First-principles data

compound; space group; functional; result
NScZr3; Pm-3m; r²SCAN; "interband ε2 (3 eV) 19; interband ε2 (5 eV) 6.0"
C2WY; Pnma; r²SCAN; "plasma frequency 3.21 eV; rms Fermi velocity 4.29 ×10⁵ m/s; resistivity times mean free path 22.0 ×10⁻¹⁶ Ω m²; lowest plasma frequency 2.39 eV; highest plasma frequency 3.78 eV; resistivity times mean free path along best axis 17.1 ×10⁻¹⁶ Ω m²"